First-principles data

When ZrTiCoIr [F-43m, no. 216] is calculated with r2SCAN meta-GGA, the mean Bader basin volume (Zr) is 12.6 Å³, the mean Bader basin volume (Ti) is 10.1 Å³, the mean Bader basin volume (Co) is 15.5 Å³ and the mean Bader basin volume (Ir) is 25.2 Å³. When Mg4Ag5Ga2 [C2/m] is calculated with r2SCAN meta-GGA, the absorption of a small sphere in water (400 to 700 nm) is 11 μm²/μm³ and the absorption of a small sphere in water (700 to 1350 nm) is 3.3 μm²/μm³. We ran r2SCAN+U+rVV10 on NiPt2F11 [Ibam, no. 72] and found that its sizes of spin moments (with spin-orbit coupling, Ni) is 1.79 μB, its sizes of spin moments (with spin-orbit coupling, Pt) is 0.05 μB and its net spin moment (with spin-orbit coupling) is 2.24 μB per formula unit. We ran r2SCAN meta-GGA on YNi5Si2 [Immm, no. 71] and found that its resistivity times mean free path along worst axis is 21.3 ×10⁻¹⁶ Ω m². When Sc3Pd2Ga9 [Immm, no. 71] is calculated with r2SCAN meta-GGA, the colour CIELAB (L*) is 82, the colour CIELAB (a*) is 1, the colour CIELAB (b*) is 4 and the colour CIELAB (C*) is 4. We ran r2SCAN meta-GGA on Ba2H3F [Pmc21] and found that its electrons per atom (filled shells, Ba 5p) is 6.0, its band centre from the valence band top (filled shells, Ba 5p) is -11.24 eV, its electrons per atom (filled shells, H 1s) is 1.7, its band centre from the valence band top (filled shells, H 1s) is -0.64 eV, its electrons per atom (filled shells, F 2p) is 5.8 and its band centre from the valence band top (filled shells, F 2p) is -3.66 eV. When potassium uranate [I4/mmm, no. 139] is calculated with r2SCAN shifted to the HSE06 gap + spin-orbit coupling, the refractive index at long wavelengths is 1.83, the electronic permittivity is 3.34, the refractive index at 589 nm is 1.87, the birefringence at long wavelengths is 0.016, the birefringence at 589 nm is 0.001 and the Abbe number is 27. We ran r2SCAN meta-GGA on FeNi2Pt [I-4m2] and found that its nearest neighbours (Fe–Ni) is 2.58 Å, its nearest neighbours (Fe–Pt) is 2.58 Å and its nearest neighbours (Ni–Ni) is 2.58 Å. When Ca2NiIrN2 [P42/mnm, no. 136] is calculated with r2SCAN meta-GGA, the absorption of a small sphere in water (400 to 700 nm) is 26 μm²/μm³ and the absorption of a small sphere in water (700 to 1350 nm) is 6.8 μm²/μm³. We ran r2SCAN meta-GGA on MnNi6Ge [P4/mmm, no. 123] and found that its formation energy is -0.20 eV per atom. When C10H20CaN2O8S2 [P-1, no. 2] is calculated with r2SCAN meta-GGA, the r2SCAN gap without the coupling is 5.60 eV. We ran r2SCAN meta-GGA on TaFeGa [Imma, no. 74] and found that its resistivity times mean free path along worst axis is 18.6 ×10⁻¹⁶ Ω m² and its spin polarisation of current is 9 %. We ran r2SCAN+rVV10 on C22H16F6O2S2 [P-1, no. 2] and found that its electron density of states mass is 2.8 m_e, its effective density of conduction states at 300 K is 1.2e+20 per cm³, its distance to the next conduction band is 0.76 eV, its hole mass is 5.9 m_e, its hole density of states mass is 7.9 m_e and its effective density of valence states at 300 K is 5.6e+20 per cm³. We ran r2SCAN meta-GGA on La2NiPdCu [P21/m, no. 11] and found that its unscreened plasma energy of free electrons is 3.04 eV, its least unscreened plasma energy over polarisations is 2.66 eV, its lowest plasmon is 10.97 eV, its plasmonic quality −ε1/ε2 at 633 nm is 0.01, its sunlight absorbed by an opaque piece is 43 % and its daylight through a 10 nm film is 26 %. When Y3AgIn2 [P-3m1, no. 164] is calculated with r2SCAN meta-GGA, the plasma frequency is 2.27 eV, the rms Fermi velocity is 2.88 ×10⁵ m/s, the resistivity times mean free path is 30.6 ×10⁻¹⁶ Ω m², the lowest plasma frequency is 2.09 eV, the highest plasma frequency is 2.35 eV and the resistivity times mean free path along best axis is 28.5 ×10⁻¹⁶ Ω m². We ran r2SCAN+rVV10 on Sr2SnSe5 [P21212, no. 18] and found that its mean electron effective mass is 0.42 electron masses. We ran r2SCAN meta-GGA on Mn3Ni5 [Cmmm, no. 65] and found that its colour CIELAB (L*) is 85, its colour CIELAB (a*) is 0.00, its colour CIELAB (b*) is 2 and its colour CIELAB (C*) is 2. When C7H5N3OS [P21/c, no. 14] is calculated with r2SCAN+rVV10, the electrons per atom (filled shells, C 2p) is 2.5, the band centre from the valence band top (filled shells, C 2p) is -5.60 eV, the electrons per atom (filled shells, H 1s) is 0.6, the band centre from the valence band top (filled shells, H 1s) is -6.63 eV, the electrons per atom (filled shells, O 2p) is 4.1 and the band centre from the valence band top (filled shells, O 2p) is -6.22 eV. We ran r2SCAN+rVV10 on RbTiSeS2 [P-1, no. 2] and found that its band centre from the valence band top (filled shells, S 3p) is -2.43 eV. When NbVTe4 [P2/m, no. 10] is calculated with r2SCAN+rVV10, the log moment slope with log volume is 0.41 and the hydrostatic bulk modulus is 28.7 GPa. We ran r2SCAN meta-GGA on Ru4Rh4Pt [I4/mmm, no. 139] and found that its reflectance (450 nm) is 76 %, its reflectance (550 nm) is 79 %, its reflectance (633 nm) is 80 % and its reflectance (650 nm) is 81 %. We ran r2SCAN meta-GGA on La2Pt4AgZn3 [P-4m2, no. 115] and found that its permittivity at 633 nm (ε1) is -5.6 and its permittivity at 633 nm (ε2) is 16. When Fe2Pd6Ag [C2/m] is calculated with r2SCAN meta-GGA, the states at the Fermi level per eV per atom of its element (Fe 3d) is 0.82, the states at the Fermi level per eV per atom of its element (Pd 4d) is 0.34 and the states at the Fermi level per eV per atom of its element (Ag 4d) is 0.086. We ran r2SCAN+U+rVV10 on CuPdBr4 [C2/m, no. 12] and found that its mean Bader basin volume (Cu) is 12.7 Å³, its mean Bader basin volume (Pd) is 18.5 Å³ and its mean Bader basin volume (Br) is 31.8 Å³. We ran r2SCAN meta-GGA on Mg3Rh4Bi [R-3m, no. 166] and found that its absorption of a small sphere in water (400 to 700 nm) is 19 μm²/μm³ and its absorption of a small sphere in water (700 to 1350 nm) is 5.1 μm²/μm³. We ran r2SCAN meta-GGA on LaCeO2Te [I4mm, no. 107] and found that its formation energy is -3.26 eV per atom. When LaY2Bi3 [P-3m1, no. 164] is calculated with HSE06 hybrid DFT, the calculated band gap with spin-orbit coupling is 0.00 eV. When half-Heusler ScRhTe is calculated with r2SCAN meta-GGA, the mean electron effective mass is 0.57 electron masses. When LiInThTe3 [Cmcm, no. 63] is calculated with r2SCAN+rVV10, the mean Bader basin volume (Li) is 3.8 Å³, the mean Bader basin volume (In) is 31.0 Å³, the mean Bader basin volume (Th) is 24.1 Å³ and the mean Bader basin volume (Te) is 45.8 Å³. When Ca5Si2N6 [C2/c] is calculated with r2SCAN meta-GGA, the bulk modulus is 105 GPa. We ran r2SCAN shifted to the HSE06 gap on KBC3F5 [P21/c, no. 14] and found that its refractive index at long wavelengths is 1.56, its electronic permittivity is 2.43, its refractive index at 589 nm is 1.58, its birefringence at long wavelengths is 0.203, its birefringence at 589 nm is 0.226 and its Abbe number is 32. When C15H16N2O5S [P-1, no. 2] is calculated with HSE06 hybrid DFT, the calculated band gap is 4.33 eV.